Simulation summary

compound, symmetry, case, method, remark, result, measured
trigonal SrPtPdO6, P312, "(11-20) slab, film thickness 5.2 Å", r2SCAN, -, ionisation energy 6.56 eV, -
monoclinic TiNbSi4, C2/m, "(0 0 1) slab, film thickness 14.3 Å", PBEsol, -, work function φ 4.46 eV, -
monoclinic TiCoNi4Al4, Cm, "(0 1 0) slab, film thickness 8.1 Å", r2SCAN, -, surface energy σ 1.86 J/m^2, -
AgAlO2, P63/mmc, "Mo substituting for Ag, 1 in 8", r2SCAN+D3(BJ)-ATM, -, M_tot per cell 5 μ_B, -
tetragonal Sc3Ir2Zn, P4/mmm, "(1 0 1) slab, film thickness 12.1 Å", PBEsol, -, calculated electronic band gap 0.00 eV, -
orthorhombic ordered CdS0.6Se0.4, Immm, "P on the S site (site 1 of 2), 1 out of 9", PET-OMAD-S (machine-learned potential), -, energy of substitution 1.89 eV, -
monoclinic ordered Ag2CdSi0.5Ge0.5S4, Pm, -, PET-OMAD-S+D3(BJ) (machine-learned potential), -, ΔE_f -0.45 eV atom⁻¹, -
tetragonal LaZrSi, P4/nmm, -, HSE06, -, density of states N(E) averaged over approximately E_F ± 0.4 eV 0.844 states/eV per atom, -
NiPd5Fe2, I4/mmm, -, HSE06, doubtful: it includes the strain energy of another functional's geometry, ΔE_f -0.31 eV atom⁻¹, -
monoclinic ordered Sr1.5Ca1.5Ga2P4, C2, -, HSE06, -, calculated electronic band gap 1.74 eV, -
AgInSe2, R-3m, -, PBEsol, -, density of states N(E) averaged over approximately E_F ± 0.4 eV 0.356 states/eV per atom, -
monoclinic Lu2ZnO4, C2/m, -, HSE06, -, calculated max. energy gap near E_F 4.420 eV; calculated energy gap between occupied and unoccupied states 4.420 eV, -
tetragonal RuIn2, P4/mmm, "neutral In-on-Ru antisite, In-rich environment, 24 atoms per supercell", HSE06, doubtful: it includes the strain energy of another functional's geometry, formation enthalpy 1.38 eV, -
trigonal WVS4, P-3m1, -, r2SCAN+rVV10, -, density of states N(E) averaged over approximately E_F ± 0.4 eV 0.157 states/eV per atom; electron spin polarization in an energy window around E_F -53.15 %; maximum site-projected spin moment 0.957 μ_B, -
hexagonal KZnP, P63/mmc, "(11-20) slab, film thickness 6.1 Å", PBEsol+D3(BJ), -, surface energy σ 1.03 J/m^2, -
Zr5Ru4Ni, P4/mmm, "(110) surface, 6.8 Å film", HSE06, -, density of states N(E) averaged over approximately E_F ± 0.2 eV 0.514 states/eV per atom, -
tetragonal Ti2Pt9In, P4/mmm, "vanadium on the Ti site, 1 out of 4", r2SCAN, -, energy of substitution 1.81 eV, -
FeB-type TiSi, Pnma, -, vdW-DF-cx, doubtful: it includes the strain energy of another functional's geometry, ΔE_f -0.82 eV atom⁻¹, formation enthalpy -159 kJ/mol
tetragonal Ta5VSn2, P-4m2, "Mo on the vanadium site, 1 out of 4", AM05, doubtful: it includes the strain energy of another functional's geometry, energy of substitution -0.25 eV, -
cubic Ra2Sn, Fm-3m, "(1 1 1) slab, film thickness 19.6 Å", HSE06, -, EA 1.96 eV, -
BaIrO5, P-1, -, MACE-MPA-0 (machine-learned potential), -, V/N 15.4 Å3/atom, -
trigonal MgCd2SeTe2, P3m1, -, r2SCAN, -, calculated max. energy gap near E_F 1.033 eV; calculated energy gap between occupied and unoccupied states 1.033 eV, -
tetragonal PdTl2Br2Cl4, I4/mmm, "(1 0 0) slab, film thickness 13.9 Å", r2SCAN, -, ionisation energy 7.23 eV, -
In3GaAl3N7, Cm, -, r2SCAN, -, average distance from In to its 4 nearest neighbors 2.140 Å; average distance from Ga to its 4 nearest neighbors 1.984 Å, -
tetragonal VCr7, I4/mmm, "(1 0 0) slab, film thickness 4.0 Å", r2SCAN+rVV10, -, surface energy σ 3.73 J/m^2, -
trigonal Hf2NbIr9, P-3m1, -, revTPSS, -, density of states N(E) averaged over approximately E_F ± 0.4 eV 0.575 states/eV per atom, -
orthorhombic MnFeB2, Amm2, "(0 1 0) slab, film thickness 7.2 Å", HISS, -, net magnetic moment μ 1.42 μB per atom, -
tetragonal La3Ag2Zn, P4/mmm, -, LDA, doubtful: it includes the strain energy of another functional's geometry, ΔE_f -0.21 eV atom⁻¹, -
ZrCo2Ni4, I4/mmm, "(101) surface, 3.7 Å film", HISS, doubtful, work function φ 4.44 eV, -
tetragonal Ti6CuZn, P4/mmm, "Pd on the Cu site, 1 out of 4", PBEsol, -, density of states N(E) averaged over approximately E_F ± 0.4 eV 1.359 states/eV per atom, -
Co2PtNi2, -, "(001) film, t_film ≈ 8 Å, surface ∥ parent {110}_tet", HSE06, -, calculated electronic band gap 0.00 eV, -
monoclinic Pb3SnSSe3, Cm, "(0 1 0) slab, film thickness 4.2 Å", r2SCAN, -, EA 3.15 eV, -